rhombohedral LiBiO$_{3}$ (lithium bismuthate) [R$\bar{3}$c] by MACE-MPA-0 (machine-learned potential) => volume 12.5 Å^3/atom
monoclinic VTiCN [Cm] by MACE-MPA-0 (machine-learned potential) => heat of formation -1.07 eV atom⁻¹